DFT results

crystal & symmetry & case & method & remark & result \\
\hline
gaseous RuCl2(NH2)⁻ & - & triplet, anion of: amidodichlororuthenium & ωB97X-D3(BJ) & - & ZPE 0.745 eV; lowest harmonic vibrational frequency 78 1/cm; highest ν_harm 3637 1/cm \\
two-atom system of uncharged Mg and Te in free space & - & lowest electronic state found, classical scattering by the repulsive part of the potential, by centre-of-mass energy & scalar-relativistic LDA & not checked against measurements; the basis may hold a barely bound electron too tightly & elastic momentum-transfer cross section Q_m at 3000 eV 0.542 Å² \\
O-loss channel forming OsF⁻ in DEA to gaseous OsOF & - & - & PBE0-D3(BJ)//ωB97X-D3(BJ) & not checked against measurements & 0 K thermochemical threshold energy 4.22 eV \\
tantalum(III) nitride & P-6m2, hexagonal & isolated [10-10] nanowire with a diameter of 0.99 nm, made, 36 atoms per repeat, as Ta18N18 & r²SCAN & magnetic here, unlike the bulk, perhaps spuriously & Fermi-level DOS per atom 0.186 states/(eV atom) \\